DFT results

[LDA] Y4Te3Se2S2 in C2 (remark: doubtful): harmonic mean of the directional hole effective masses = 0.553 mₑ
[r²SCAN] ZrRb2ClI3Br2 in Cm, no. 8 (remark: doubtful): harmonic mean of the directional hole effective masses = 1.058 mₑ
[TM] ZnAgLiBr4 in I-4, no. 82: harmonic mean of the directional hole effective masses = 0.987 mₑ
[r²SCAN] V2ScLuO8 in I-4m2, no. 119: harmonic mean of the directional hole effective masses = 5.305 mₑ, frequency of the highest optical mode at Γ in the computed cell = 940.2 cm⁻¹, ΔE_mix vs. I41/amd ScVO4 and I41/amd LuVO4 = 7.581 meV per atom
[rVV10] Hf2SnPtS8 in P3m1: harmonic mean of the directional hole effective masses = 1.581 mₑ, arithmetic mean of the Voigt and Reuss shear moduli = 25.64 GPa, modulus of elasticity (Hill average) = 63.92 GPa, elastic tensor component C11 = 143.0 GPa, elastic tensor component C12 = 34.28 GPa
[GGA-PBEsol] Cs2Sn2Br4ClI in Amm2: harmonic mean of the directional hole effective masses = 0.074 mₑ, arithmetic mean of the Voigt and Reuss shear moduli = 7.22 GPa, modulus of elasticity (Hill average) = 19.32 GPa, frequency of the highest optical mode at Γ in the computed cell = 162.2 cm⁻¹, Poisson's ratio from the Hill-averaged bulk and shear moduli = 0.338, longitudinal wave velocity of the polycrystalline aggregate = 2.624 km s⁻¹
[r²SCAN] CdSnPAs in I212121: harmonic mean of the directional hole effective masses = 0.080 mₑ
[GGA-PBEsol] Sc4Se4TeS in C2/m, no. 12: harmonic mean of the directional hole effective masses = 0.279 mₑ, arithmetic mean of the Voigt and Reuss shear moduli = 32.54 GPa, modulus of elasticity (Hill average) = 79.97 GPa, frequency of the highest optical mode at Γ in the computed cell = 302.9 cm⁻¹, ΔE_mix vs. Immm Sc2Se2Te and Immm Sc2Se2S = 25.57 meV per atom, Poisson's ratio from the Hill-averaged bulk and shear moduli = 0.229
[r²SCAN] Al2GaP2N in Imm2, no. 44: harmonic mean of the directional hole effective masses = 0.353 mₑ
[r²SCAN] CdZn4S2Te3 in Cm, no. 8: harmonic mean of the directional hole effective masses = 0.370 mₑ, frequency of the highest optical mode at Γ in the computed cell = 302.6 cm⁻¹, ΔE_mix vs. Imm2 Cd5S2Te3 and Imm2 Zn5S2Te3 = -3.237 meV per atom
[r²SCAN] NaScTe2 in P-3m1, no. 164: harmonic mean of the directional hole effective masses = 0.297 mₑ
[HSE] InSiO3 in P-31m, no. 162: harmonic mean of the directional hole effective masses = 0.970 mₑ, arithmetic mean of the Voigt and Reuss shear moduli = 60.86 GPa, modulus of elasticity (Hill average) = 158.6 GPa, elastic tensor component C11 = 260.0 GPa, elastic tensor component C12 = 103.4 GPa, elastic tensor component C13 = 78.34 GPa
[LDA] RuSr2H6 in Fm-3m, no. 225 (remark: doubtful): harmonic mean of the directional hole effective masses = 5.451 mₑ
[BEEF-vdW] SnZnLi2Te4 in I-42m, no. 121: harmonic mean of the directional hole effective masses = 0.297 mₑ
[HLE16] ZnHg2SSe2 in Imm2, no. 44 (remark: doubtful): harmonic mean of the directional hole effective masses = 0.273 mₑ
[GLLB-SC] Zn2CdSTe2 in I-4m2, no. 119: harmonic mean of the directional hole effective masses = 0.239 mₑ
[TASK] Al3PAs2 in P3m1: harmonic mean of the directional hole effective masses = 0.433 mₑ
[BEEF-vdW] Ga5P4Sb in I-4: harmonic mean of the directional hole effective masses = 0.199 mₑ
[LDA] Hf2KN3 in P-3m1, no. 164: harmonic mean of the directional hole effective masses = 0.432 mₑ
[GGA-PBEsol] BiTaNa2O6 in R3, no. 146: harmonic mean of the directional hole effective masses = 3.735 mₑ, arithmetic mean of the Voigt and Reuss shear moduli = 67.28 GPa, modulus of elasticity (Hill average) = 172.0 GPa, elastic tensor component C11 = 236.0 GPa, elastic tensor component C12 = 69.66 GPa
[GGA-PBEsol] Mg5SSeTe3 in R3m, no. 160: harmonic mean of the directional hole effective masses = 0.457 mₑ, arithmetic mean of the Voigt and Reuss shear moduli = 13.01 GPa, modulus of elasticity (Hill average) = 35.25 GPa, elastic tensor component C11 = 61.68 GPa, elastic tensor component C12 = 30.82 GPa
[HSE] Ga2In3As4P in Cm, no. 8: harmonic mean of the directional hole effective masses = 0.112 mₑ, ΔE_mix vs. Imm2 Ga5As4P and Imm2 In5As4P = 19.05 meV per atom
[r²SCAN] MnCN2 in P-6m2, no. 187: harmonic mean of the directional hole effective masses = 1.215 mₑ, arithmetic mean of the Voigt and Reuss shear moduli = 31.37 GPa, modulus of elasticity (Hill average) = 85.54 GPa, elastic tensor component C11 = 136.7 GPa, elastic tensor component C12 = 54.33 GPa, elastic tensor component C13 = 75.76 GPa
[PBEsol+D3(BJ)] Cs2PbZn2Se3S in Cm: harmonic mean of the directional hole effective masses = 1.033 mₑ